Calculations on a pair made of a silicon-site vacancy and oxygen-site fluorine (VSi–FO) in zirconium orthosilicate in I41/amd (ground-state configuration in each charge state) with DFT-HSE06 (remark: not checked against measurements) yield a ΔE^f (q = -3, E_F = E_v, hydrostatic, ΔV/V_0 = -1.5%) of 199 meV, a ΔE^f (q = -3, E_F = E_v, hydrostatic, ΔV/V_0 = +1.5%) of -230 meV, an E_form(ε_biax = -2%) − E_form(ε_biax = 0), (001) plane, q = -3, E_F = E_V of 199 meV, an E_form(ε_biax = +2%) − E_form(ε_biax = 0), (001) plane, q = -3, E_F = E_V of -316 meV, a strain-induced shift in formation energy for the lowest-energy defect orientation, uniaxial stress along [100], -1% strain, q = -3, E_F = E_VBM of 38 meV and a strain-induced shift in formation energy for the lowest-energy defect orientation, uniaxial stress along [100], +1% strain, q = -3, E_F = E_VBM of -79 meV.
Calculations on an In atom (bonded to 5 O; 3.88 Å from the defect) at an O vacancy holding one H (charge +1; as H on metal; the missing O was bonded to 2 In and 2 Zn; nearest metals Zn at 1.9 Å, In at 2.1 Å, Zn at 2.6 Å, In at 3.0 Å and In at 3.6 Å) in amorphous In-Zn oxide (In:Zn = 1:1) with LAK on r²SCAN geometries (remark: such values missed their lab check, which had only other elements; a learned potential made the glass) yield a ¹¹⁵In quadrupolar coupling constant C_Q of -100 MHz.
With transition-state theory on HSE06-D3(BJ)//r²SCAN+rVV10, we obtain for the reaction O-H* + SbCl3 → O-SbCl2* + HCl (first ligand exchange) on α-cristobalite SiO2(101) with 4.9 single Si-OH groups per nm² (1.63 nm² supercell) (remark: r2SCAN+rVV10 missed its lab check on barriers; the products lie above the transition state; this method's largest rise lies between other states) a log10 r (r in s⁻¹ per free site), from the gas phase at 1 Torr and 100 °C of 2.2, a log10 r (r in s⁻¹ per free site), from the gas phase at 1 Torr and 200 °C of 1.8, a log10 r (r in s⁻¹ per free site), from the gas phase at 1 Torr and 300 °C of 1.5, a log10 r (r in s⁻¹ per free site), from the gas phase at 1 Torr and 400 °C of 1.4, a base-10 logarithm of the rate constant (s⁻¹) at 100 °C, with the adsorbed state as the initial state of 3.8 and a base-10 logarithm of the rate constant (s⁻¹) at 200 °C, with the adsorbed state as the initial state of 5.5.
With r²SCAN+rVV10, we obtain for the band of the antisymmetric Ti-O stretch of OH bonded to three Ti (mixed with the antisymmetric Ti-O stretch of O bonded to Mo and three Ti; 5 modes per cell) at the reacting site after the step O-H* + MoO2Cl2 → O-MoO2Cl* + HCl on TiN(111), with a full layer of O in the places of the next N, and H on one O in three (0.9 nm² cell) (remark: an idealized termination; the product may have lower forms; less sure, as it couples to atoms that were held) a portion of the band attributable to the stated motion of 76 %.
Calculations on a vacancy of Si in HfSiO4 in I41/amd (charge +2, spin 2, about Cs symmetry, nucleus: O with 1 Si at 1.65 Å and 2 Hf at 2.15 to 2.25 Å, 2.59 Å from the atom with the most spin) with PBEsol on HSE06 geometries (remark: a lower, rearranged state exists; the state is in doubt) yield an a_iso(¹⁷O) of -3.29 MHz, an electron–nuclear dipolar coupling constant T for ¹⁷O (A∥ = A_iso + 2T) of 5.47 MHz, a ¹⁷O quadrupolar coupling constant C_Q of -1.81 MHz and a local spin population from Voronoi analysis of 0.265 electrons.
Calculations on Al-terminated RuAl(100) with subsurface interstitial F (fluorine overlayer of 9.8 atoms/nm² (7 per cell), most loosely bound atom at its most stable interstitial site within a depth of 2.15 Å, others left adsorbed) with rev-vdW-DF2 yield a maximum displacement of a substrate atom due to all F atoms in the supercell of 1.71 Å and a substrate distortion energy E_dist per cell from all fluorine atoms combined of 3.43 eV.
With DFT-r2SCAN, we obtain for an isolated 3.99 nm thick (110) slab of niobium metal in Im-3m (at 300 K, for charge transport in the [1-1-1] direction in a slab of 17 atomic planes) (remark: not checked against measurements; a lower magnetic state may have been missed) a ballistic conductance per width G/W at -0.2 eV relative to the Fermi level of 82.5 G₀/nm, a ballistic conductance per width G/W at -0.1 eV relative to the Fermi level of 81.2 G₀/nm, a ballistic conductance per width G/W at +0.1 eV relative to the Fermi level of 72.3 G₀/nm and a ballistic conductance per width G/W at +0.2 eV relative to the Fermi level of 67.7 G₀/nm.
Calculations on a pair made of silicon-site vanadium and carbon-site chlorine in 4H-silicon carbide in P63mc (C(h) and Si(h) sites, total moment 2 μB at q = 0 and 3 μB at q = -1, metastable geometry at q = 0) with DD-r²SCAN (remark: the spin is unsure; depends on the cell's size; from an extrapolated curve; such barriers missed their lab check, and real ones can be far lower) yield a classical barrier for electron capture at charge state 0 (configuration-coordinate diagram) of 0.03 eV.
Calculations on the reaction Ru(C6H6)(chd)* → Ru(chd)* + C6H6* on Ru(10-15) precovered with 1.2 chd per nm² (1.69 nm² cell, chd: 1,3-cyclohexadiene) with optB88-vdW//rev-vdW-DF2 (remark: the same calculation in rev-vdW-DF2 missed its lab check on clean surfaces' barriers; an adsorbate's ring lies on the surface, and has nearly left its metal; DFT didn't follow the whole path) yield a forward barrier E_a,fwd, referenced to the adsorbed reactant of 0.17 eV.
Calculations on a Br atom (in Br3Si; bonded to Si) of reacted SiBr4 (split into Br3Si (on Hf and O) and Br (on Hf)) on hydroxylated monoclinic HfO2(-111), with 2.3 terminal OH and 2.3 bridging OH per nm² (coverage 0.76 per nm²) with HSE06 ΔSCF on r²SCAN+rVV10 geometries (remark: not checked against measurements; other products may be lower) yield a Br 3d5/2 binding energy shift relative to Br bonded to Si in gas-phase SiBr4 of -2.65 eV.
With rev-vdW-DF2 on r²SCAN+rVV10 geometries, we obtain for the reaction Ga-O + NH3 → Ga-NH2 + H-O of one molecule with one Ga-O bond in amorphous phase of InGaZnO4 (lowest value found among bonds of this type) (remark: the same calculation in r2SCAN+rVV10 missed its lab check on reaction energies; a learned potential made the glass; the search is unsure in glasses with a metal; the attacked bond doesn't fully break; includes a lasting rearrangement of the glass) an energy change on reaction, starting from the free gas and the gas-free glass (negative when favoured) of 0.18 eV.
Calculations on iron diffusion by exchange with a vacancy in hafnium mononitride in Fm-3m (N-site substitutional–vacancy pair, vacancy also on the N site) with RPBE on r²SCAN geometries (remark: not checked against measurements; activation energies built on it missed their lab check) yield an E_m (3D) of 2.44 eV and a maximum saddle-point energy of the dopant-moving jumps, with the lowest dopant–vacancy pair as zero of 2.37 eV.
Calculations on gallium-site lead (PbGa) in monoclinic gallia (charge 0, spin 1/2, on the Ga site with 6 O at a mean 2.00 Å, about Cs symmetry, nucleus: Ga with 4 O at 1.81 to 1.85 Å, 3.44 Å from the atom with the most spin, mean of 2 alike) with r²SCAN on HSE06 geometries (remark: this charge is never the stable one; the isotropic part lacks core polarization; in a test radical the isotropic part was over 25% off the all-electron value) yield an isotropic hyperfine parameter a(⁶⁹Ga) of 37.4 MHz and a dipolar hyperfine coupling T(⁶⁹Ga) (A∥ = A_iso + 2T) of 1.93 MHz.
Calculations on magnesium in an interstitial position (Mg_i) in rutile stannic oxide in P42/mnm ([defect] = 1×10²⁰ cm⁻³, q = +2, ignoring scattering from mobile carriers) with r²SCAN + T-matrix and Boltzmann transport (remark: this method missed its lab check on dopants that give free carriers; the defect's scattering is probably a little low) yield a κ_lat perpendicular to c at 300 K of 27.2 W/mK and a phonon thermal conductivity parallel to the c-axis at T = 300 K of 42.2 W/mK.
Calculations on the product complex of the gas-phase protolysis Rh(MeCp)(chd) + CH3CH2OH → Rh(CH3CH2O)(chd) + MeCpH (singlet; MeCpH: 1-methylcyclopentadiene, chd: 1,3-cyclohexadiene) with ωB97M-V//ωB97X-D3(BJ) (remark: not checked against measurements) yield an enthalpy relative to the separated reactants at 298 K of 90.5 kJ mol⁻¹.
With r²SCAN+rVV10 on rescaled r²SCAN geometries, we obtain for Cl trapped at a vacancy of W in WN in Pm-3m (remark: not checked against measurements; the lowest interstitial has a host atom off its site, which may take a high barrier to reach; in the undisturbed crystal it would dissolve less, bind to vacancies much more strongly and perhaps move faster) a log₁₀(N_vac/N_host) for a trapped Cl fraction of 0.5 at T = 100 °C of -55.7, a log₁₀(N_vac/N_host) for a trapped Cl fraction of 0.5 at T = 400 °C of -31.0 and a log₁₀(N_vac/N_host) for a trapped Cl fraction of 0.5 at T = 800 °C of -19.6.